[optB88-vdW] monoclinic HfZrPtS6 (#8): directionally averaged hole effective mass (harmonic mean) = 0.701 m_e
[PBEsol] orthorhombic ordered Ba0.75Ca0.25S (#65) (remark: doubtful): directionally averaged hole effective mass (harmonic mean) = 0.528 m_e
[r²SCAN] tetragonal CuIn3P2S2 (#115) (remark: doubtful: the gap is so narrow that the bands may be inverted): directionally averaged hole effective mass (harmonic mean) = 0.236 m_e
[SCAN+rVV10] orthorhombic ordered Hf0.5Ti0.5Se2 (#31): directionally averaged hole effective mass (harmonic mean) = 0.887 m_e